Calculated properties

Formula & Space group & System & Method & Mean outward shift of the defect site's first shell of neighbours [Å] & Largest shift of a host atom [Å] \\
\hline
Sn2Ge6Se7Te & Pm & neutral Ge vacancy (site 6 of 6), 32-atom cell & r2SCAN+rVV10 & 0.167 & 0.871 \\